Calculated properties

[DD-RSH-CAM] inverse spinel dizinc stannate (P4122), Li incorporated on the Zn sublattice (LiZn), Wyckoff 4a site, 6-fold coordinated by O, mean neighbour distance 2.12 Å: d_NN(Li–O) at q = +1 = 1.94 Å, off-center displacement of Li (charge state +1) = 0.29 Å, d_NN(Li–O) at q = 0 = 1.92 Å, off-center displacement of Li (charge state 0) = 0.32 Å, d_NN(Li–O) at q = -1 = 2.05 Å, off-center displacement of Li (charge state -1) = 0.04 Å